Calculated properties

1. HfZrTiPtAu2Al3 (Pm): r2SCAN-L (remark: doubtful: it includes the strain energy of another functional's geometry) enthalpy of mixing ΔH_mix from the Amm2 end members HfZr2PtAu2Al3 and HfTi2PtAu2Al3 0.915 meV per atom